First-principles data

an optimally tuned hybrid (PBE-based, with a spin-orbit correction) gives CaCd2P2 [P-3m1] a min. direct gap minus Eg (optimally tuned hybrid DFT) of 0.00 eV. an optimally tuned hybrid (PBE-based, with a spin-orbit correction) predicts that Zn2GeS4 [I-42m] has a min. direct gap minus Eg (optimally tuned hybrid DFT) of 0.00 eV. an optimally tuned hybrid (PBE-based, with a spin-orbit correction) gives AsCuKNaS4 [I-4] a min. direct gap minus Eg (optimally tuned hybrid DFT) of 0.12 eV. an optimally tuned hybrid (PBE-based, with a spin-orbit correction) gives BaTaVO6 [Pmc21] a min. direct gap minus Eg (optimally tuned hybrid DFT) of 0.52 eV. an optimally tuned hybrid (PBE-based, with a spin-orbit correction) gives NaO8SbW2 [P1] a min. direct gap minus Eg (optimally tuned hybrid DFT) of 0.30 eV. an optimally tuned hybrid (PBE-based) gives BLiO2 [Pca21] a min. direct gap minus Eg (optimally tuned hybrid DFT) of 0.30 eV, a tuned fraction of short-range exact exchange of 36.9 % and a spread of the Wannier function used for tuning of 0.78 Å². an optimally tuned hybrid (PBE-based, with a spin-orbit correction) gives O7P2Sn [P63/m] a min. direct gap minus Eg (optimally tuned hybrid DFT) of 0.00 eV. an optimally tuned hybrid (PBE-based, with a spin-orbit correction) gives GaInP2 [P3m1] a min. direct gap minus Eg (optimally tuned hybrid DFT) of 0.00 eV. an optimally tuned hybrid (PBE-based, with a spin-orbit correction) gives AlAsSe2Zn2 [Cmc21] a min. direct gap minus Eg (optimally tuned hybrid DFT) of 0.00 eV. an optimally tuned hybrid (PBE-based, with a spin-orbit correction) gives AuCu2TaTe4 [P-42m] a min. direct gap minus Eg (optimally tuned hybrid DFT) of 0.69 eV. an optimally tuned hybrid (PBE-based) predicts that BN [P-6m2] has a min. direct gap minus Eg (optimally tuned hybrid DFT) of 0.26 eV, a tuned fraction of short-range exact exchange of 31.5 % and a spread of the Wannier function used for tuning of 1.31 Å². an optimally tuned hybrid (PBE-based, with a spin-orbit correction) gives zinc-blende InP [F-43m] a min. direct gap minus Eg (optimally tuned hybrid DFT) of 0.00 eV. an optimally tuned hybrid (PBE-based, with a spin-orbit correction) gives AlCaGa3N6Th [P1] a min. direct gap minus Eg (optimally tuned hybrid DFT) of 0.25 eV. an optimally tuned hybrid (PBE-based, with a spin-orbit correction) predicts that MoO3 [R3c] has a min. direct gap minus Eg (optimally tuned hybrid DFT) of 0.10 eV. an optimally tuned hybrid (PBE-based, with a spin-orbit correction) predicts that Cu6KNaS4 [P-3m1] has a min. direct gap minus Eg (optimally tuned hybrid DFT) of 0.00 eV. an optimally tuned hybrid (PBE-based) gives S2Si [I-42d] a min. direct gap minus Eg (optimally tuned hybrid DFT) of 0.02 eV, a tuned fraction of short-range exact exchange of 33.4 % and a spread of the Wannier function used for tuning of 1.91 Å².